DFT results

PBEsol run on In₂AsP strained by +1% finished: formation energy relative to the binaries = 5.9 meV per atom
r2SCAN+rVV10 run on Cu₄TiS₄(001) surface [No. 121] finished: semi-local DFT ionization potential (IP) = 6.23 eV, electron affinity Eea calculated with a semilocal XC functional = 4.64 eV
PBEsol run on HfN on GaN with a 14-plane AlN interlayer (strain −2.4%, indium in plane no. 2 of the channel) (remark: planes in order from the GaN) finished: sheet carrier concentration = 42.1 10¹²/cm², average ΦB = 1.50 eV, minimum nitride-plane buckling Δz_min = 0.59 Å, depth of the 2DEG = 3.52 Å, energy difference between subbands = 1.12 eV
PBE run on −1% strained Rh(111) with a surface layer of Pt and a subsurface layer of Pd finished: d-band center = -2.47 eV, lowest exchange energy Eex with the second layer = 0.06 eV, offset of OH above the linear scaling relation = 0.24 eV, oxygen reduction overvoltage = 0.481 V, overpotential for HER = 0.20 V
PBEsol run on 10 um, 5E16/cm3 doped 2H-C drift region finished: formation energy relative to the binaries = 22.8 meV per atom
r2SCAN+rVV10 run on Zn₃S₂F₂ [No. 137] finished: magnetization M = 0.00 μB/atom
optB86b-vdW run on ZrTeSe [P3m1] finished: exfoliation energy = 24.7 meV Å⁻²
PBE run on Au(111) surface [No. 225] finished: work function = 5.15 eV [experimental value: work function 5.31 eV (fcc, (111) face)]